Simulation summary

When the Li-In pair (Liᵢ–In(Hf)) in monoclinic HfO₂ (charge state +1, total spin 1/2, approximate point group C1) is calculated with r²SCAN on HSE06 geometries, the total hafnium spin population is -0.04 electrons, the total indium spin population is 0.00 electrons, the total lithium spin population is 0.00 electrons and the total oxygen spin population is 1.04 electrons.
We ran r²SCAN on HSE06 geometries on the Y-P pair (Y(Hf)–P(Si)) in HfSiO₄ [I4₁/amd, tetragonal] (charge state -1, total spin 1/2, approximate point group C1) (remark: this charge is never the stable one) and found that its total hafnium spin population is 0.04 electrons, its total oxygen spin population is 0.46 electrons, its total phosphorus spin population is 0.48 electrons, its total silicon spin population is 0.01 electrons and its total yttrium spin population is 0.00 electrons.